Ce-substituted Pca2₁ Hf0.5Zr0.5O2, 6.25% of cation sites, (001) film, +3% biaxial strain, Hf15Zr15Ce2O64 SQS cell, single domain, axis 1 = long axis, axis 3 ∥ P (fluorite reference) by LDA (remark: not checked against measurements) => stiffness coefficient C11 233 GPa, stiffness coefficient C22 353 GPa, stiffness coefficient C33 326 GPa, stiffness coefficient C23 109 GPa, stiffness coefficient C13 75 GPa, stiffness coefficient C12 67 GPa
clean (111) facet of Cu, tricarbonyl(2,3-dimethylbutadiene)ruthenium adsorbed on a full inhibitor layer of pyridine (bound by pyridine → C5H4N* + ½ H2; 4.7 per nm²), less one molecule per cell,, 1.48 nm² supercell, gas pressure 10 Pa by transition-state theory on optB88-vdW//r2SCAN+rVV10 (remark: not checked against measurements; with estimated vibrations) => log10 of the equilibrium fractional coverage of the molecular (non-dissociated) precursor state at 250 °C, ignoring its reactions -4.9
otherwise H-covered 4H-SiC(0001) with bilayer steps, reaction BH2* → BH* + H* (decomposition of an adsorbed fragment; the group's H moves to a surface C atom that is two bonds from its site) at two neighbouring atoms of a step's edge (C-BH2 and bare C), 2.62 nm² cell by ωB97M-V//r2SCAN+rVV10 with a CCSD(T) cluster correction (remark: not checked against measurements; other bonds change too) => reaction energy, E(products) − E(reactants) -0.63 eV
gaseous PbBr2 by PBE0-D3(BJ) => Pb-Br bond length (central atom to ligand) 2.598 Å, IAO net atomic charge on the central lead atom 0.71 e, Bader charge of the central Pb atom 1.06 e
β-Si3N4, substitutional P on the Si site, N↑ − N↓ equivalent to 0 μB at q = -1 and 1 μB at q = -2 by r²SCAN (remark: it has rearranged away from the named sites; one charge is never the lowest (negative U); such barriers missed their lab check, and real ones can be far lower) => E_b,n (classical, CC diagram, q = -1 before capture) 0.27 eV, height of the crossing point above the initial-state minimum in the configuration coordinate diagram, hole capture at q = -2 2.10 eV
aqueous-phase Zn–O bond scission by HCl in the Zn(OH)(H2O)2–OIn(OH)2(H2O) cluster model of In-, Ga-, Zn- or Sn-based oxides (IGZO, ITO, etc.), 3 additional explicit water molecules, 1 M preassociated etchant, incoming ligand binds to the metal first by LC-ωPBE-D3(BJ)/SMD//B3LYP-D4 (remark: this method missed its lab check; the metal has fewer neighbors than in many solids, so may react far more easily than its film; the metal may hold too few waters; ωB97M-V's barriers on metals are below measured ones; forms with a further bridge, which can be much lower, were left out) => overall free-energy barrier ΔG‡ (25 °C, largest climb from the reactants or any earlier minimum) 30.1 kJ mol⁻¹, common logarithm of the transition-state theory (TST) rate per bond per second with 1 molar pre-associated etchant at 25 °C 7.5
amorphous InGaZnO4 of low density (4.75 g/cm³), O atom (bonded to 1 In, 1 Ga and 1 Zn at 1.83 to 2.08 Å), defect-free, quenched sample 4 by HSE06 on r2SCAN geometries (remark: such values missed their lab check; a learned potential made the glass) => C_Q(¹⁷O) -4.97 MHz
alpha-quartz SiO2 (P3221), substitutional Ga on the Si site, defect charge 0, electron spin 1/2, point symmetry ~C1 by PBEsol on HSE06 geometries (remark: HSE06, which gave the structure, may spread the hole too far) => summed spin population Σρ(Ga) -0.01 electrons, summed spin population Σρ(O) 1.02 electrons, summed spin population Σρ(Si) -0.01 electrons